compound; space group; method; result
orthorhombic copper nickel telluride (CuNi2Te2); Pmm2, #25; r2SCAN meta-GGA; "rigidity modulus 39 GPa; modulus of elasticity 102 GPa"
orthorhombic Sc2Te2Se; Fddd, #70; HSE06 hybrid DFT; calculated energy gap 0.76 eV
BaSr2BiBr3; P4/mmm; HSE06 hybrid DFT; formation energy from the elements -1.90 eV atom⁻¹
monoclinic Cs8S4H7Se3F; Pm, #6; r2SCAN+rVV10; magnetic moment per atom 0.00 Bohr magnetons per atom